Calculated properties

short-circuited Al(001)/BaTiO3(001)/Al(001) capacitor with a tetragonal P4mm film, 16 cation planes thick, ending in TiO2 below and BaO above, fcc Al strained to fit the film, started as one domain, polarized away from the top interface, planes counted from the interface that the polarization points away from by r2SCAN+rVV10 (remark: not checked against measurements; an electrode reconstructed) → density of states at the Fermi level in cation plane 7 0.0045 per eV per cation, density of states at the Fermi level in cation plane 8 0.37 per eV per cation, density of states at the Fermi level in cation plane 9 0.0056 per eV per cation, density of states at the Fermi level in cation plane 10 0.50 per eV per cation, density of states at the Fermi level in cation plane 11 0.0078 per eV per cation, density of states at the Fermi level in cation plane 12 0.70 per eV per cation
ferroelectric Pca2_1 Hf0.5Zr0.5O2(001) film sandwiched between O-terminated RuO2(100) electrodes under short-circuit conditions, 8 cation planes thick, ordered alloy, rutile RuO2 strained to fit the film, abrupt single-domain model, polarization counted from cubic fluorite, with 1/2 O added for each outermost cation at its top interface, polarized away from the top interface, planes counted from the interface that the polarization points away from by r2SCAN+rVV10 (remark: not checked against measurements; the film became distorted at an interface) → density of states at the Fermi level in cation plane 7 0.0026 per eV per cation, density of states at the Fermi level in cation plane 8 0.053 per eV per cation
a shorted capacitor of wurtzite Al0.67Sc0.33N (0001) between Al(111) electrodes, 8 cation planes thick, ordered alloy with zigzag chains of the rarer cation, fcc Al strained to fit the film, abrupt single-domain model, polarized from bottom to top, with one N vacancy in the outermost layer at the top interface, one per 55 Å², neutral cell, planes counted from the interface that the polarization points away from by r2SCAN+rVV10 (remark: not checked against measurements; an electrode reconstructed) → density of states at the Fermi level in cation plane 7 0.013 per eV per cation, density of states at the Fermi level in cation plane 8 0.085 per eV per cation
short-circuited metal-ferroelectric-metal capacitor of P4mm PbTiO3(001) with RuO2-terminated SrRuO3(001) as the metal, 17 cation planes thick, ending in PbO, cubic perovskite SrRuO3 strained to fit the film, abrupt single-domain model, with La in place of all the outermost cations at its top interface, polarized away from the top interface, reached by spontaneous reversal from the opposite polarity, planes counted from the interface that the polarization points away from by r2SCAN+rVV10 (remark: not checked against measurements) → density of states at the Fermi level in cation plane 7 3.6e-07 per eV per cation, density of states at the Fermi level in cation plane 8 4.9e-07 per eV per cation, density of states at the Fermi level in cation plane 9 4.6e-07 per eV per cation, density of states at the Fermi level in cation plane 10 5e-06 per eV per cation, density of states at the Fermi level in cation plane 11 4.3e-06 per eV per cation, density of states at the Fermi level in cation plane 12 0.00016 per eV per cation
parallel-plate capacitor of wurtzite-type Al0.67Sc0.33N(0001) with both Mo(110) plates grounded, 8 cation planes thick, ordered alloy with zigzag chains of the rarer cation, bcc Mo strained to fit the film, abrupt single-domain model, with Al in place of the metal of the electrode's first plane at its top interface, polarized toward the top interface, planes counted from the interface that the polarization points away from by r2SCAN+rVV10 (remark: not checked against measurements; an electrode reconstructed) → density of states at the Fermi level in cation plane 7 0.0081 per eV per cation, density of states at the Fermi level in cation plane 8 0.053 per eV per cation